crystal, symmetry, method, result
LiPbWF8 (lithium lead tungsten fluoride), No. 82, r2SCAN+U, shortest Li–F bond length 1.89 Å; shortest W–F bond length 1.98 Å; shortest Pb–F bond length 2.48 Å
Sr2FeO3I, No. 129, r2SCAN+U+rVV10, shortest Fe–O bond length 1.89 Å; shortest Sr–O bond length 2.43 Å; shortest Sr–I bond length 3.30 Å
Cs2BeHfTe4, Fddd, r2SCAN+rVV10, shortest Be–Te bond length 2.52 Å; shortest Hf–Te bond length 2.69 Å; shortest Cs–Te bond length 3.81 Å
intermetallic NbW4Mo, No. 12, r2SCAN, shortest W–W distance 2.74 Å; shortest Nb–Mo bond length 2.75 Å; shortest W–Mo bond length 2.75 Å
Sc2Pt3AuSi4 (scandium platinum gold silicide), No. 115, r2SCAN, shortest Pt–Si bond length 2.32 Å; shortest Au–Si bond length 2.49 Å; shortest Sc–Si bond length 3.08 Å
Ag3FeF7 (silver iron fluoride), No. 65, r2SCAN+U, shortest Fe–F bond length 1.92 Å; shortest Ag–F bond length 2.17 Å
Fr2HgTe2 (francium mercury telluride), No. 12, r2SCAN+rVV10, shortest Hg–Te bond length 2.62 Å; shortest Fr–Te bond length 3.95 Å
intermetallic Nb4MoRh, No. 10, r2SCAN, shortest Nb–Mo bond length 2.74 Å; shortest Nb–Nb distance 2.78 Å; shortest Nb–Rh bond length 2.78 Å